{"formula": "gaseous ZrCl2(NH2)2", "case": "name: diamidodichlorozirconium", "xc": "CCSD(T)//ωB97X-D3(BJ)", "remark": "not checked against measurements", "vertical ionization energy [eV]": 9.95, "adiabatic ionization energy (AIE) [eV]": 9.19, "EA (adiabatic) [eV]": 0.48, "anion VDE [eV]": 1.04}
{"formula": "sigma-9 (221)[1-10] symmetric tilt grain boundary in bcc Mo containing Ag", "case": "solute coverage of one atom per 0.89 nm²", "xc": "r2SCAN", "remark": "not checked against measurements", "free-surface segregation energy, ΔE_seg^FS, relative to substitutional solute in bulk Mo, for the lowest-energy site on either fracture surface (negative = segregation favored) [eV]": -2.52}
{"formula": "gaseous MoCl5(SMe)", "case": "name: pentachloro(methanethiolato)molybdenum", "xc": "ωB97M-V//ωB97X-D3(BJ)", "remark": "spin-contaminated", "cation relaxation energy (E_rearranged − E_neutral geometry) [eV]": -1.47, "negative-ion energy change on relaxing from the neutral's geometry [eV]": -0.93}
{"formula": "intermediate complex on the reactant side of the transition state for the gas-phase insertion RhCl(CO)₂ + SiCl₂ → Rh(SiCl₃)(CO)₂", "case": "2S+1 = 1", "xc": "PW6B95-D3(BJ)//ωB97X-D3(BJ)", "remark": "not checked against measurements", "relative enthalpy at 298 K (vs. separated reactants) [kJ mol⁻¹]": -143.1}